The O<sub>i</sub> (q = 0) defect in Sc<sub>2</sub>S<sub>3</sub> (scandium(III) sulfide) (C2/c) (Sc-rich environment, 30 atoms per supercell) was studied in MS2 (remark: doubtful: it includes the strain energy of another functional's geometry), where its ΔE<sub>f</sub> equals -1.08 eV. Within r2SCAN, a neutral As vacancy (next to 3 Ga and 1 In) in In3Ga4As2Sb5 (P1) (28-atom cell, from the pure elements) is found to have a ΔE<sub>f</sub> of 2.70 eV. Within MACE-MPA-0 (machine-learned potential), a neutral As vacancy (site 3 of 4) in In7P2As4Sb (P1) (42-atom cell, from the pure elements) is found to have a ΔE<sub>f</sub> of 2.04 eV. Within SevenNet-l3i5 (machine-learned potential), the Au<sub>Pd</sub> (q = 0) defect in Zr<sub>2</sub>PdAu (P4/mmm) (32-atom supercell, referenced to the pure elements) is found to have a ΔE<sub>f</sub> of 0.19 eV. The Zr<sub>i</sub> (q = 0) defect in ZrGaAl (Pnma) (24-atom supercell, referenced to the pure elements) was studied in MS1 (remark: doubtful: it includes the strain energy of another functional's geometry), where its ΔE<sub>f</sub> equals 6.19 eV. The Vac<sub>O</sub> (q = 0) defect (site 2 of 6) in In<sub>2</sub>CrMnO<sub>6</sub> (P1) (30-atom supercell, referenced to the pure elements) was studied in HSE06, where its ΔE<sub>f</sub> equals 4.03 eV. Within HSE06, a neutral Sr vacancy in SrNbO3 (R-3c) (40-atom cell, from the pure elements) (remark: doubtful: it includes the strain energy of another functional's geometry) is found to have a ΔE<sub>f</sub> of 1.44 eV. Within vdW-DF3-opt2, a neutral Hg interstitial in Cd3HgSe4 (Pmc21) (32-atom cell, from the pure elements) (remark: doubtful: it includes the strain energy of another functional's geometry) is found to have a ΔE<sub>f</sub> of 1.26 eV. A neutral Ga-on-In antisite (site 1 of 6) in In6GaP6Sb (Cm) (42-atom cell, from the pure elements) was studied in SCAN+rVV10 (remark: doubtful: it includes the strain energy of another functional's geometry), where its ΔE<sub>f</sub> equals -0.01 eV. Within HSE06, the Vac<sub>Se</sub> (q = 0) defect in Zr<sub>6</sub>CoSe<sub>2</sub> (P31m) (27-atom supercell, referenced to the pure elements) (remark: doubtful: it includes the strain energy of another functional's geometry) is found to have a ΔE<sub>f</sub> of 5.00 eV. Within r2SCAN, the Y<sub>Ga</sub> (q = 0) defect (site 1 of 3) in MgY<sub>4</sub>Ga<sub>3</sub> (P4/mmm) (32-atom supercell, referenced to the pure elements) is found to have a ΔE<sub>f</sub> of 2.47 eV. Within r²SCAN+SOC, the Vac<sub>Cu</sub> (q = 0) defect (next to 6 Al and 6 Cu) in Ag<sub>2</sub>Cu<sub>2</sub>Al<sub>3</sub> (R3m) (28-atom supercell, referenced to the pure elements) (remark: doubtful: it includes the strain energy of another functional's geometry) is found to have a ΔE<sub>f</sub> of 0.89 eV. The Vac<sub>Ti</sub> (q = 0) defect in YTi<sub>2</sub>Al<sub>4</sub> (I4/mmm) (28-atom supercell, referenced to the pure elements) was studied in PBEsol, where its ΔE<sub>f</sub> equals 2.54 eV. Within PET-OMat-S (machine-learned potential), the Vac<sub>H</sub> (q = 0) defect (6-fold site) in Rb<sub>5</sub>H<sub>3</sub>Cl<sub>2</sub> (C2/m) (30-atom supercell, referenced to the pure elements) is found to have a ΔE<sub>f</sub> of 0.86 eV. The Sn<sub>Au</sub> (q = 0) defect (5-fold site) in Ba<sub>2</sub>Au<sub>3</sub>Sn<sub>4</sub>Ge (P-4m2) (30-atom supercell, referenced to the pure elements) was studied in BEEF-vdW (remark: doubtful: it includes the strain energy of another functional's geometry), where its ΔE<sub>f</sub> equals 1.05 eV. Within PET-OMat-S (machine-learned potential), the Vac<sub>Ga</sub> (q = 0) defect in GaAl<sub>5</sub>P<sub>6</sub> (R3) (48-atom supercell, referenced to the pure elements) is found to have a ΔE<sub>f</sub> of 4.66 eV. The Vac<sub>Mg</sub> (q = 0) defect in Mg<sub>2</sub>Sc<sub>3</sub>Ni<sub>3</sub> (P6<sub>3</sub>/mcm) (32-atom supercell, referenced to the pure elements) was studied in HSE06 (remark: doubtful: it includes the strain energy of another functional's geometry), where its ΔE<sub>f</sub> equals 1.38 eV. Within rVV10, the S<sub>i</sub> (q = 0) defect in HfTaSSe<sub>3</sub> (P3m1) (24-atom supercell, referenced to the pure elements) is found to have a ΔE<sub>f</sub> of 0.94 eV. Within PBEsol, the Vac<sub>Ga</sub> (q = 0) defect (site 2 of 5) in Ga<sub>5</sub>N<sub>4</sub>P (R3m) (30-atom supercell, referenced to the pure elements) is found to have a ΔE<sub>f</sub> of 5.79 eV. Within PBEsol, the Vac<sub>Cl</sub> (q = 0) defect in Rb<sub>2</sub>PdF<sub>2</sub>Cl<sub>2</sub> (Pmm2) (28-atom supercell, referenced to the pure elements) is found to have a ΔE<sub>f</sub> of 2.55 eV. The Vac<sub>I</sub> (q = 0) defect (site 1 of 3) in Sc<sub>2</sub>I<sub>3</sub> (C2/m) (Sc-rich environment, 30 atoms per supercell) was studied in r²SCAN+D3(BJ), where its ΔE<sub>f</sub> equals 1.03 eV. The Vac<sub>Mg</sub> (q = 0) defect in Li<sub>2</sub>MgSi (F-43m) (64-atom supercell, referenced to the pure elements) was studied in PET-OMat-S (machine-learned potential), where its ΔE<sub>f</sub> equals -0.73 eV. The Vac<sub>Ag</sub> (q = 0) defect (5-fold site) in BaAg<sub>3</sub>In<sub>4</sub> (P4/mmm) (32-atom supercell, referenced to the pure elements) was studied in PBEsol, where its ΔE<sub>f</sub> equals 0.70 eV. The Vac<sub>Pt</sub> (q = 0) defect in Sr<sub>6</sub>RhPt (P-31c) (32-atom supercell, referenced to the pure elements) was studied in HSE06 (remark: doubtful: it includes the strain energy of another functional's geometry), where its ΔE<sub>f</sub> equals 1.93 eV.